* initially bare GaN(10-10), after adsorbing 2.0 HF per nm², 0.99 nm² cell: r2SCAN+rVV10 (remark: from a provisional projection) mean H-N ICOHP (added H bonded to 1 N) -8.70 eV, mean H-N bond order ICOBI (added H bonded to 1 N) 0.84
* AlN(10-10), with one NH2 on each top Al and one H on each top N, after adsorbing 2.2 HCl per nm², 0.93 nm² cell: r2SCAN+rVV10 (remark: from a provisional projection) mean H-N ICOHP (added H bonded to 1 N) -8.64 eV, mean H-N bond order ICOBI (added H bonded to 1 N) 0.78